At the LAK on r2SCAN geometries level, an In atom (bonded to 6 O; to 5 O without the defect; 3.10 Å from the defect) at an O vacancy holding one H (charge +1; as H on metal; the missing O was bonded to 3 In and 1 Zn; nearest metals Zn at 2.0 Å, In at 2.0 Å, In at 2.7 Å, In at 3.1 Å and Ga at 3.3 Å) in melt-quenched amorphous InGaZnO4 (quench rate 3 K/ps) (remark: such values missed their lab check, which had only other elements; a learned potential made the glass) shows a nuclear quadrupole interaction constant C_Q(¹¹⁵In) of 257 MHz.